DFT results

Interstitial C in TaSi2 (P6222) (under 1 bar each of CH4 and H2, if no compound forms) was studied in PBEsol on rescaled r2SCAN geometries (remark: not checked against measurements), where its log10 of the carbon solubility (atoms per host atom) at 100 °C equals -54.2, its log10 of the carbon solubility (atoms per host atom) at 400 °C equals -27.9 and its log10 of the carbon solubility (atoms per host atom) at 800 °C equals -15.4.